Sc6B8NCl (R3m) / r2SCAN meta-GGA / density 3.76 g/cm3 / energy relative to competing phases 43 meV per atom / cohesive energy (E_coh) 6.12 eV per atom / DOS at E_F 0.28 per eV per atom
ordered CaSe0.5S0.5 (P3m1) / r²SCAN+rVV10 / density 3.25 g/cm3 / energy relative to competing phases 35 meV per atom / cohesive energy (E_coh) 4.93 eV per atom